DFT results

## Cd3Zn2Se2Te3 (Imm2)
PET-OMat-S (machine-learned potential) results
softest optical mode frequency at q = 0 (negative if unstable): 30.40 cm-1